tetragonal rutile tin(IV) oxide (temperature: 600, doping: 21) was studied in r2SCAN, where its ratio of the best axis's peak power factor with electrons at 600 K to the worst axis's at that doping equals 1.2, its complexity factor with 10²¹ holes per cm³ at 600 K equals 0.8 and its ratio of the best axis's peak power factor with holes at 600 K to the worst axis's at that doping equals 1.1.